First-principles data

When the reaction GeH3CH3(g) → GeH2CH3* + H* (dissociative adsorption) at two bonded surface atoms (bare Si and bare Si) on H-terminated Si(110) except at the reaction site (1.25 nm² supercell) is calculated with HSE06-D3(BJ)//r2SCAN+rVV10 with a CCSD(T) cluster correction (remark: r2SCAN+rVV10 missed its lab check on barriers), the forward reaction barrier from the adsorbed state is 0.51 eV, the apparent barrier referenced to separated reactants is -0.01 eV, the barrier for the reverse reaction is 2.48 eV and the overall barrier height, largest energy difference between any state and a later, higher one is 0.51 eV.